Simulation summary

| compound | space group | case | method | remark | result |
|---|---|---|---|---|---|
| rhombohedral TaS₂ | R-3m | Ge_{S} (site 1 of 2), 6.25% Ge | rVV10 | - | density of states N(E) averaged over approximately E_F ± 0.4 eV 0.494 states/eV per atom |
| FeCo2Ga | Fm-3m | Nb substituting for Fe, 1 in 8 | PBEsol | doubtful: the average over energy may be far from the value at the Fermi level itself, and can even change the other way | density of states N(E) averaged over approximately E_F ± 0.4 eV 0.520 states/eV per atom; spin polarization near E_F -12.14 % |
| Cu3Au-type TiIr₃ | - | Ti-site vanadium, 1 in 8 | r2SCAN+D3(BJ)+SOC | - | density of states N(E) averaged over approximately E_F ± 0.4 eV 0.639 states/eV per atom |
| cubic Pt₇Cu | Fm-3m | Sn_{Pt} (next to 2 Cu and 10 Pt), 1 in 28 | r2SCAN+SOC | - | density of states N(E) averaged over approximately E_F ± 0.4 eV 0.967 states/eV per atom |
| tetragonal Ag₄Cu | I4/mmm | neutral Ag_{Cu}, 25-atom cell | HSE06 | - | density of states N(E) averaged over approximately E_F ± 0.4 eV 0.222 states/eV per atom |
| tetragonal Mg₄ScSe₅ | I4/mmm | Ca_{Mg} (site 2 of 2), 1 in 20 | PBEsol | - | density of states N(E) averaged over approximately E_F ± 0.4 eV 0.223 states/eV per atom |
| rhombohedral Ti₃TaC₂ | R-3m | - | MN15-L | - | density of states N(E) averaged over approximately E_F ± 0.4 eV 0.617 states/eV per atom |
| CsTi5Se8 | C2/m | - | LDA | - | density of states N(E) averaged over approximately E_F ± 0.4 eV 0.719 states/eV per atom |
| cubic Ti₃Pt | Pm-3n | Ir_{Pt}, 25% Ir | PBEsol | - | density of states N(E) averaged over approximately E_F ± 0.4 eV 1.236 states/eV per atom |
| tetragonal V₈Rh | I4/mmm | neutral Rh_{V} (next to 8 V), 27-atom cell | rev-vdW-DF2 | - | density of states N(E) averaged over approximately E_F ± 0.4 eV 1.004 states/eV per atom |
| MAX-phase Ti₂AlN | - | F_{N}, 1 in 8 | PBEsol | - | density of states N(E) averaged over approximately E_F ± 0.4 eV 0.465 states/eV per atom |
| tetragonal Ti₄Co₄Cu₄Ga₂AlIn | I-42m | - | r2SCAN | - | density of states N(E) averaged over approximately E_F ± 0.4 eV 0.751 states/eV per atom; ΔH_mix relative to Ti₂Co₂Cu₂GaAl (P-4m2) and Ti₂Co₂Cu₂GaIn (P-4m2) -2.218 meV per atom |
| Ti3Cu3S8 | R-3m | - | r2SCAN | - | density of states N(E) averaged over approximately E_F ± 0.4 eV 0.371 states/eV per atom |
| tetragonal SrScAs | P4/nmm | - | PBEsol | - | density of states N(E) averaged over approximately E_F ± 0.4 eV 0.943 states/eV per atom |
| NiGa5 | I4/mcm | Pt substituting for Ni, 1 in 4 | PBEsol | doubtful | density of states N(E) averaged over approximately E_F ± 0.4 eV 0.244 states/eV per atom |
| orthorhombic V₁₂AuGa₃ | Pmmm | neutral v_{Ga} (site 2 of 2), 32-atom cell | BEEF-vdW | - | density of states N(E) averaged over approximately E_F ± 0.4 eV 1.330 states/eV per atom |